## amorphous In-Ga oxide (In:Ga = 1:5), O atom (bonded to 3 Ga; 2.79 Å from the defect) at an O vacancy (charge +2; the missing O was bonded to 2 Ga; nearest metals Ga at 2.7 Å, Ga at 2.7 Å, Ga at 2.9 Å, Ga at 2.9 Å and Ga at 3.4 Å)
DFT (r2SCAN) results
remark: not checked against measurements; a learned potential made the glass; includes a lasting rearrangement of the glass; without the cell's charged background, about 0.2 eV higher per unit of positive charge; with the core hole its sign may differ
O 1s BE shift (initial state only) vs. mean O BE of the defect-free film: 0.24 eV
defect-induced initial-state shift in the O 1s binding energy of the same atom: -0.13 eV

## amorphous In-Zn-O with In:Zn = 5:1, O atom (bonded to 3 In; 3.56 Å from the defect) at an O vacancy (charge +2; the missing O was bonded to 4 In; nearest metals In at 2.3 Å, In at 2.7 Å, In at 2.7 Å, In at 2.8 Å and In at 3.4 Å)
DFT (r2SCAN) results
remark: not checked against measurements; a learned potential made the glass; without the cell's charged background, about 0.2 eV higher per unit of positive charge; with the core hole its sign may differ
O 1s BE shift (initial state only) vs. mean O BE of the defect-free film: 0.05 eV
defect-induced initial-state shift in the O 1s binding energy of the same atom: 0.27 eV

## amorphous Ga-Zn-O with Ga:Zn = 1:2, O atom (bonded to 1 Ga and 2 Zn; 3.74 Å from the defect) at interstitial H (charge +1; as a hydroxyl; nearest metals Zn at 2.4 Å, Zn at 2.4 Å, Zn at 2.4 Å, Ga at 2.6 Å and Zn at 2.8 Å)
DFT (r2SCAN) results
remark: not checked against measurements; a learned potential made the glass; includes a lasting rearrangement of the glass; without the cell's charged background, about 0.2 eV higher per unit of positive charge; with the core hole its sign may differ
O 1s BE shift (initial state only) vs. mean O BE of the defect-free film: -0.60 eV
defect-induced initial-state shift in the O 1s binding energy of the same atom: -0.30 eV

## amorphous In-Ga-Zn oxide (In:Ga:Zn = 3:2:1), O atom (bonded to 2 In, 1 Ga and 1 Zn; 3.24 Å from the defect) at an O vacancy (charge 0; the missing O was bonded to 1 In, 1 Ga and 1 Zn; nearest metals Zn at 2.1 Å, In at 2.3 Å, Ga at 2.5 Å, Ga at 2.6 Å and Zn at 3.2 Å)
DFT (r2SCAN) results
remark: not checked against measurements; a learned potential made the glass; with the core hole its sign may differ
O 1s BE shift (initial state only) vs. mean O BE of the defect-free film: 0.08 eV
defect-induced initial-state shift in the O 1s binding energy of the same atom: 0.10 eV

## amorphous InGaZnO4 of low density (5.53 g/cm³), O atom (bonded to 3 In and 1 Ga; 3.10 Å from the defect) at an O vacancy with one H 2.5 Å away (charge -1; as H on metal; the missing O was bonded to 4 In; the metals nearest to the vacant site are In at 1.9 Å, In at 2.0 Å, In at 2.5 Å, In at 2.7 Å and Ga at 3.6 Å)
DFT (r2SCAN) results
remark: not checked against measurements; a learned potential made the glass; metals trap two of the electrons, and in HSE06 such forms are almost never as stable as charge +1; includes a lasting rearrangement of the glass; without the cell's charged background, about 0.2 eV higher per unit of positive charge; with the core hole its sign may differ
O 1s BE shift (initial state only) vs. mean O BE of the defect-free film: -0.19 eV
defect-induced initial-state shift in the O 1s binding energy of the same atom: -0.03 eV

## amorphous indium gallium zinc oxide with an atomic ratio of In:Ga:Zn = 1:3:2, O atom (bonded to 2 Ga and 1 Zn; 3.74 Å from the defect) at interstitial H (charge -1; as a hydroxyl; nearest metals Zn at 2.3 Å, Zn at 2.4 Å, Ga at 2.6 Å, In at 2.6 Å and In at 3.0 Å)
DFT (r2SCAN) results
remark: not checked against measurements; a learned potential made the glass; metals trap two of the electrons, and in HSE06 such forms are almost never as stable as charge +1; without the cell's charged background, about 0.2 eV higher per unit of positive charge; with the core hole its sign may differ
O 1s BE shift (initial state only) vs. mean O BE of the defect-free film: -0.02 eV
defect-induced initial-state shift in the O 1s binding energy of the same atom: 0.00 eV

## amorphous indium gallium zinc oxide with an atomic ratio of In:Ga:Zn = 2:3:1, O atom (neighbours Ga at 1.82 Å (which has 4 O), Ga at 1.84 Å (4 O), Zn at 2.09 Å (5 O)), pristine structure from quench run 5
DFT (r2SCAN) results
remark: not checked against measurements; a learned potential made the glass
O 1s BE shift (initial state only) vs. mean O BE of the defect-free film: 0.01 eV

## amorphous indium gallium zinc oxide with an atomic ratio of In:Ga:Zn = 5:1:3, O atom (bonded to 1 In and 2 Zn; to 2 In and 2 Zn without the defect; 1.67 Å from the defect) at interstitial H (charge +1; as a hydroxyl; nearest metals In at 2.5 Å, Ga at 2.5 Å, Zn at 2.9 Å, In at 2.9 Å and In at 3.1 Å)
DFT (r2SCAN) results
remark: not checked against measurements; a learned potential made the glass; includes a lasting rearrangement of the glass; without the cell's charged background, about 0.2 eV higher per unit of positive charge; with the core hole its sign may differ
O 1s BE shift (initial state only) vs. mean O BE of the defect-free film: 0.25 eV
defect-induced initial-state shift in the O 1s binding energy of the same atom: 0.01 eV

## amorphous In-Zn-O with In:Zn = 1:2, O atom (bonded to 2 In and 2 Zn; 2.29 Å from the defect) at interstitial H (charge +1; as a hydroxyl; nearest metals Zn at 2.4 Å, Zn at 2.4 Å, Zn at 2.5 Å, Zn at 2.6 Å and In at 2.8 Å)
DFT (r2SCAN) results
remark: not checked against measurements; a learned potential made the glass; without the cell's charged background, about 0.2 eV higher per unit of positive charge; with the core hole its sign may differ
O 1s BE shift (initial state only) vs. mean O BE of the defect-free film: 0.24 eV
defect-induced initial-state shift in the O 1s binding energy of the same atom: 0.07 eV

## amorphous indium gallium zinc oxide with an atomic ratio of In:Ga:Zn = 2:1:3, O atom (bonded to 2 In and 1 Ga; 3.51 Å from the defect) at an O vacancy with one H 3.6 Å away (charge -1; as H on metal; the missing O was bonded to 1 In, 2 Ga and 1 Zn; the metals nearest to the vacant site are Ga at 1.3 Å, In at 1.7 Å, Zn at 2.7 Å, Ga at 3.1 Å and Zn at 3.3 Å)
DFT (r2SCAN) results
remark: not checked against measurements; a learned potential made the glass; metals trap two of the electrons, and in HSE06 such forms are almost never as stable as charge +1; without the cell's charged background, about 0.2 eV higher per unit of positive charge; with the core hole its sign may differ
O 1s BE shift (initial state only) vs. mean O BE of the defect-free film: -0.33 eV
defect-induced initial-state shift in the O 1s binding energy of the same atom: -0.46 eV

## amorphous In-Ga-Zn oxide (In:Ga:Zn = 1:2:1), O atom (bonded to 1 In and 2 Ga; 2.45 Å from the defect) at an O vacancy (charge 0; the missing O was bonded to 1 In and 2 Ga; nearest metals Ga at 1.6 Å, In at 1.9 Å, Ga at 2.4 Å, Zn at 2.8 Å and In at 3.6 Å)
DFT (r2SCAN) results
remark: not checked against measurements; a learned potential made the glass; with the core hole its sign may differ
O 1s BE shift (initial state only) vs. mean O BE of the defect-free film: 0.57 eV
defect-induced initial-state shift in the O 1s binding energy of the same atom: 0.48 eV

## amorphous In-Ga-O with In:Ga = 1:2, O atom (bonded to 2 In and 1 Ga; 2.75 Å from the defect) at an O vacancy holding two H (charge 0; as two H on metals; the missing O was bonded to 2 In and 1 Ga; nearest metals Ga at 1.9 Å, Ga at 2.7 Å, In at 2.9 Å, Ga at 3.2 Å and In at 3.3 Å)
DFT (r2SCAN) results
remark: not checked against measurements; a learned potential made the glass; with the core hole its sign may differ
O 1s BE shift (initial state only) vs. mean O BE of the defect-free film: 0.06 eV
defect-induced initial-state shift in the O 1s binding energy of the same atom: 0.10 eV